Calculated properties

The reaction [C4H9S]* + InMe3 → Me* + [C4H9S]InMe2 (InMe3 = trimethylindium) at a full inhibitor layer of butanethiol (bound by BuSH → C4H9S* + ½ H2; 5.6 per nm²), less one molecule per cell, on clean (100) surface of TiN (1.78 nm² cell, gas at 10 Pa) was studied in transition-state theory on optB88-vdW//r2SCAN+rVV10 (remark: not checked against measurements; from a constrained structure, not a true saddle; its electronic state is in doubt; the products lie above the transition state; the reference layer relaxed to a lower form; the top may be a constrained point on the way into the layer; with estimated vibrations), where its Ea(from adsorbed state, 250 °C) in the Arrhenius rate law equals 0.47 eV and its log10 k_fwd (k_fwd in s⁻¹, adsorbed reactant) at 250 °C equals 6.6.

The reaction O-H* + MoO2Cl2 → O-MoO2Cl* + HCl at a full inhibitor layer of (dimethylamino)dimethyl(octyl)silane (bound by SiMe2(nOct)(NMe2) + H* → SiC10H23* + C2H7N; 2.8 per nm²) on amorphous SiO₂ with 4.1 OH/nm² (1.45 nm² cell, gas at 10 Pa) was studied in transition-state theory on rev-vdW-DF2//r2SCAN+rVV10 (remark: not checked against measurements; an unconfirmed saddle; one patch of a glass that a learned potential made; the slab has a lower form; with estimated vibrations), where its Ea(from adsorbed state, 400 °C) in the Arrhenius rate law equals 2.33 eV, its log10 k_fwd (k_fwd in s⁻¹, adsorbed reactant) at 400 °C equals -5.1, its decadic logarithm of the reverse reaction rate constant, k in s⁻¹, at 400 °C equals 9.3 and its log10 of the reaction probability at 400 °C equals -18.2.

The reaction O-H* + InMe3 → O-InMe2* + CH4 (InMe3 = trimethylindium) at a full inhibitor layer of aniline (bound by aniline + OH* → C6H6N* + H2O; 4.2 per nm²), less one molecule per cell, on amorphous HfO₂ with 6.7 OH/nm² (1.19 nm² cell, gas at 10 Pa) was studied in transition-state theory on rev-vdW-DF2//r2SCAN+rVV10 (remark: not checked against measurements; one patch of a glass that a learned potential made; with estimated vibrations), where its Ea(from adsorbed state, 250 °C) in the Arrhenius rate law equals 0.42 eV, its log10 k_fwd (k_fwd in s⁻¹, adsorbed reactant) at 250 °C equals 5.6, its decadic logarithm of the reverse reaction rate constant, k in s⁻¹, at 250 °C equals -5.9, its EA (Arrhenius) for volatile product desorption at 250 °C equals 0.06 eV, its log10 k_des (k_des in s⁻¹) for the gaseous product at 250 °C equals 12.3 and its log10 of the reaction probability at 250 °C equals -5.8.

Within transition-state theory on r2SCAN+rVV10, the reaction TiBr4 → TiBr4* (between the inhibitors) at a full inhibitor layer of (dimethylamino)trimethylsilane (bound by SiMe3(NMe2) → SiC5H14N* + ½ H2; 1.9 per nm²) on clean (0001) facet of Ru (1.57 nm² cell, gas at 10 Pa) (remark: not checked against measurements; from a constrained structure, not a true saddle; the adsorbed precursor is ionized, so this holds only at about one per cell; the inhibitors move aside, over an unknown barrier; the top may be a constrained point on the way into the layer; with estimated vibrations) is found to have an Ea(from adsorbed state, 400 °C) in the Arrhenius rate law of 0.10 eV, a log10 of the prefactor of the reaction from the adsorbed state in s⁻¹ at 400 °C of 12.8, a log10 k_fwd (k_fwd in s⁻¹, adsorbed reactant) at 400 °C of 12.1 and a log10(forward TOF / s⁻¹) at 400 °C, without the back reaction of 4.0.

Within transition-state theory on HSE06-D3(BJ)//r2SCAN+rVV10, the reaction N-H* + Ni(dmap)2 → N-Ni(dmap)* + Hdmap (Ni(dmap)2 = bis(1-dimethylamino-2-propoxo)nickel) on amorphous Si3N4 with 4.3 NH2 and 4.3 NH per nm² (2.33 nm² cell, gas at 10 Pa) (remark: r2SCAN+rVV10 missed its lab check on sticking probabilities; a lower, reacted state exists; a structure isn't fully relaxed; its edge-sharing tetrahedra may be unusually reactive; its electronic state is in doubt; one patch of a glass that a learned potential made; the slab has a lower form) is found to have an Ea(from adsorbed state, 250 °C) in the Arrhenius rate law of 1.01 eV, a log10 k_fwd (k_fwd in s⁻¹, adsorbed reactant) at 250 °C of 3.9 and a log10 of the reaction probability at 250 °C of -3.7.

The reaction Ru(tmm)(CO)3 → Ru(tmm)(CO)2* + CO* (Ru(tmm)(CO)3 = tricarbonyl(trimethylenemethane)ruthenium) at a full inhibitor layer of (dimethylamino)trimethylsilane (bound by SiMe3(NMe2) → SiC5H14N* + ½ H2; 2.0 per nm²) on clean (100) facet of Cu (1.01 nm² cell, gas at 10 Pa) was studied in transition-state theory on optB88-vdW//r2SCAN+rVV10 (remark: not checked against measurements; with estimated vibrations), where its Ea(from adsorbed state, 250 °C) in the Arrhenius rate law equals 1.72 eV, its log10 k_fwd (k_fwd in s⁻¹, adsorbed reactant) at 250 °C equals -3.8, its decadic logarithm of the reverse reaction rate constant, k in s⁻¹, at 250 °C equals 7.4 and its log10(forward TOF / s⁻¹) at 250 °C, without the back reaction equals -11.1.

The reaction O-H* + InMe3 → O-InMe2* + CH4 (InMe3 = trimethylindium) at a full inhibitor layer of (dimethylamino)trimethylsilane (bound by SiMe3(NMe2) + H* → SiC3H9* + C2H7N; 2.7 per nm²) on amorphous Al₂O₃ with 7.2 OH/nm² (1.11 nm² cell, gas at 10 Pa) was studied in transition-state theory on HSE06-D3(BJ)//r2SCAN+rVV10 (remark: not checked against measurements; from a constrained structure, not a true saddle; one patch of a glass that a learned potential made; the slab has a lower form; with estimated vibrations), where its Ea(from adsorbed state, 250 °C) in the Arrhenius rate law equals 1.05 eV, its log10 k_fwd (k_fwd in s⁻¹, adsorbed reactant) at 250 °C equals 1.2, its decadic logarithm of the reverse reaction rate constant, k in s⁻¹, at 250 °C equals -10.6 and its log10 of the reaction probability at 250 °C equals -8.9.

The reaction Mo(CO)6 → Mo(CO)5* + CO* at a full inhibitor layer of butyltrihydroxysilane (bound by Si(nBu)(OH)3 → SiC4H11O3* + ½ H2; 5.2 per nm²), less one molecule per cell, on clean (110) facet of Mo (1.54 nm² cell, gas at 10 Pa) was studied in transition-state theory on r2SCAN+rVV10 (remark: not checked against measurements; from a constrained structure, not a true saddle; the reference layer relaxed to a lower form; with estimated vibrations), where its Ea(from adsorbed state, 250 °C) in the Arrhenius rate law equals 4.11 eV, its log10 of the prefactor of the reaction from the adsorbed state in s⁻¹ at 250 °C equals 9.0, its log10 k_fwd (k_fwd in s⁻¹, adsorbed reactant) at 250 °C equals -30.7 and its log10 of the reaction probability at 250 °C equals -43.7.